Simulation summary

- amorphous In-Ga-Zn-O (In:Ga:Zn = 1:2:1), In atom (neighbours O at 2.18, 2.19, 2.19, 2.22, 2.23 and 2.23 Å; nearest metal Ga at 3.12 Å; 3.92 Å from the defect) at an O vacancy with one H 3.8 Å away (charge 0; as H on metal; the missing O was bonded to 1 In and 2 Ga; the metals nearest to the vacant site are In at 1.5 Å, Ga at 1.8 Å, Zn at 2.3 Å, Ga at 2.8 Å and Zn at 3.7 Å): r2SCAN (remark: not checked against measurements; a learned potential made the glass; this method's Ga and In couplings were 30 to 70% too small in two measured radicals; the isotropic part lacks core polarization; this form is never the stable one in HSE06) Fermi contact term for ¹¹⁵In -30.5 MHz, ¹¹⁵In A-tensor principal value (smallest by absolute value) -30.2 MHz, middle eigenvalue of the In-115 hyperfine matrix (ordered by magnitude) -30.5 MHz, principal value of A(¹¹⁵In) with the largest magnitude -31.0 MHz
- amorphous In-Ga-Zn-O (In:Ga:Zn = 1:1:4), In atom (neighbours O at 2.06, 2.08 and 2.08 Å; nearest metal Zn at 3.07 Å; 1.89 Å from the defect) with the most spin in its sphere at an O vacancy with one H 3.6 Å away (charge 0; as H on metal; the missing O was bonded to 2 In and 2 Zn; the metals nearest to the vacant site are In at 1.9 Å, In at 2.2 Å, Zn at 2.3 Å, Zn at 2.5 Å and In at 3.5 Å): r2SCAN (remark: not checked against measurements; a learned potential made the glass; it may ionize in a larger cell; this method's Ga and In couplings were 30 to 70% too small in two measured radicals; the isotropic part lacks core polarization; this form is never the stable one in HSE06) Fermi contact term for ¹¹⁵In 2350 MHz, ¹¹⁵In A-tensor principal value (smallest by absolute value) 2270 MHz, middle eigenvalue of the In-115 hyperfine matrix (ordered by magnitude) 2277 MHz, principal value of A(¹¹⁵In) with the largest magnitude 2504 MHz